Task: estimate the binary-encounter-Bethe (BEB) theory on G0W0 levels//ωB97X-D3(BJ) result for gaseous SbH2(OSiMe3) (name: dihydrido(trimethylsiloxo)antimony) (remark: not checked against measurements).
Answer: electron-impact total ionization cross section (TICS) at 70 eV 20.0 Å², electron-impact total ionization cross section (TICS) at 100 eV 19.1 Å², electron-impact total ionization cross section (TICS) at 200 eV 14.8 Å², electron-impact total ionization cross section (TICS) at 500 eV 8.47 Å² and electron-impact total ionization cross section (TICS) at 1000 eV 5.09 Å²

Q: What does binary-encounter-Bethe (BEB) theory on G0W0 levels//ωB97X-D3(BJ) give for gaseous Te(SiH3) (name: (silyl)tellurium) (remark: not checked against measurements)?
A: The electron-impact total ionization cross section (TICS) at 70 eV is 10.3 Å², the electron-impact total ionization cross section (TICS) at 100 eV is 9.30 Å², the electron-impact total ionization cross section (TICS) at 200 eV is 6.62 Å², the electron-impact total ionization cross section (TICS) at 500 eV is 3.57 Å² and the electron-impact total ionization cross section (TICS) at 1000 eV is 2.09 Å².

Task: estimate the binary-encounter-Bethe (BEB) theory on G0W0 levels//ωB97X-D3(BJ) result for gaseous FeCpH(CO)2 (name: dicarbonyl(cyclopentadienyl)hydridoiron) (remark: not checked against measurements).
Answer: electron-impact total ionization cross section (TICS) at 70 eV 21.4 Å², electron-impact total ionization cross section (TICS) at 100 eV 21.6 Å², electron-impact total ionization cross section (TICS) at 200 eV 18.2 Å², electron-impact total ionization cross section (TICS) at 500 eV 11.3 Å² and electron-impact total ionization cross section (TICS) at 1000 eV 7.04 Å²

Q: What does binary-encounter-Bethe (BEB) theory on G0W0 levels//ωB97X-D3(BJ) give for gaseous MoMeF (name: fluoro(methyl)molybdenum) (remark: not checked against measurements)?
A: The electron-impact total ionization cross section (TICS) at 70 eV is 10.5 Å², the electron-impact total ionization cross section (TICS) at 100 eV is 10.3 Å², the electron-impact total ionization cross section (TICS) at 200 eV is 8.41 Å², the electron-impact total ionization cross section (TICS) at 500 eV is 5.07 Å² and the electron-impact total ionization cross section (TICS) at 1000 eV is 3.11 Å².

Task: estimate the binary-encounter-Bethe (BEB) theory on G0W0 levels//ωB97X-D3(BJ) result for gaseous BMe(NH2)2 (name: diamino(methyl)borane) (remark: not checked against measurements).
Answer: electron-impact total ionization cross section (TICS) at 70 eV 10.8 Å², electron-impact total ionization cross section (TICS) at 100 eV 10.5 Å², electron-impact total ionization cross section (TICS) at 200 eV 8.37 Å², electron-impact total ionization cross section (TICS) at 500 eV 4.92 Å² and electron-impact total ionization cross section (TICS) at 1000 eV 2.98 Å²

Task: estimate the binary-encounter-Bethe (BEB) theory on G0W0 levels//ωB97X-D3(BJ) result for gaseous SiCl2(NEtMe) (name: dichloro(ethylmethylamido)silicon) (remark: not checked against measurements).
Answer: electron-impact total ionization cross section (TICS) at 70 eV 21.1 Å², electron-impact total ionization cross section (TICS) at 100 eV 20.3 Å², electron-impact total ionization cross section (TICS) at 200 eV 15.7 Å², electron-impact total ionization cross section (TICS) at 500 eV 9.05 Å² and electron-impact total ionization cross section (TICS) at 1000 eV 5.44 Å²

Task: estimate the binary-encounter-Bethe (BEB) theory on G0W0 levels//ωB97X-D3(BJ) result for gaseous RhH2Cl (name: chlorodihydridorhodium) (remark: not checked against measurements; a species has a lower, rearranged form).
Answer: electron-impact total ionization cross section (TICS) at 70 eV 10.9 Å², electron-impact total ionization cross section (TICS) at 100 eV 10.6 Å², electron-impact total ionization cross section (TICS) at 200 eV 8.48 Å², electron-impact total ionization cross section (TICS) at 500 eV 5.02 Å² and electron-impact total ionization cross section (TICS) at 1000 eV 3.05 Å²

Q: What does binary-encounter-Bethe (BEB) theory on G0W0 levels//ωB97X-D3(BJ) give for gaseous SiHEt (name: ethylhydridosilicon) (remark: not checked against measurements)?
A: The electron-impact total ionization cross section (TICS) at 70 eV is 10.5 Å², the electron-impact total ionization cross section (TICS) at 100 eV is 9.80 Å², the electron-impact total ionization cross section (TICS) at 200 eV is 7.38 Å², the electron-impact total ionization cross section (TICS) at 500 eV is 4.16 Å² and the electron-impact total ionization cross section (TICS) at 1000 eV is 2.48 Å².

Q: What does binary-encounter-Bethe (BEB) theory on G0W0 levels//ωB97X-D3(BJ) give for gaseous PdCl2(cod) (name: dichloro(1,5-cyclooctadiene)palladium) (remark: not checked against measurements)?
A: The electron-impact total ionization cross section (TICS) at 70 eV is 34.1 Å², the electron-impact total ionization cross section (TICS) at 100 eV is 33.1 Å², the electron-impact total ionization cross section (TICS) at 200 eV is 26.2 Å², the electron-impact total ionization cross section (TICS) at 500 eV is 15.3 Å² and the electron-impact total ionization cross section (TICS) at 1000 eV is 9.29 Å².

Q: What does binary-encounter-Bethe (BEB) theory on G0W0 levels//ωB97X-D3(BJ) give for gaseous InHBr (name: bromohydridoindium) (remark: not checked against measurements)?
A: The electron-impact total ionization cross section (TICS) at 70 eV is 9.47 Å², the electron-impact total ionization cross section (TICS) at 100 eV is 8.94 Å², the electron-impact total ionization cross section (TICS) at 200 eV is 6.96 Å², the electron-impact total ionization cross section (TICS) at 500 eV is 4.12 Å² and the electron-impact total ionization cross section (TICS) at 1000 eV is 2.52 Å².

Task: estimate the binary-encounter-Bethe (BEB) theory on G0W0 levels//ωB97X-D3(BJ) result for gaseous SnMeCl (name: chloro(methyl)tin) (remark: not checked against measurements).
Answer: electron-impact total ionization cross section (TICS) at 70 eV 11.4 Å², electron-impact total ionization cross section (TICS) at 100 eV 10.6 Å², electron-impact total ionization cross section (TICS) at 200 eV 7.90 Å², electron-impact total ionization cross section (TICS) at 500 eV 4.41 Å² and electron-impact total ionization cross section (TICS) at 1000 eV 2.61 Å²

Task: estimate the binary-encounter-Bethe (BEB) theory on G0W0 levels//ωB97X-D3(BJ) result for gaseous GeMe3(SiMe3) (name: trimethyl(trimethylsilyl)germane) (remark: not checked against measurements).
Answer: electron-impact total ionization cross section (TICS) at 70 eV 27.3 Å², electron-impact total ionization cross section (TICS) at 100 eV 25.9 Å², electron-impact total ionization cross section (TICS) at 200 eV 19.8 Å², electron-impact total ionization cross section (TICS) at 500 eV 11.3 Å² and electron-impact total ionization cross section (TICS) at 1000 eV 6.74 Å²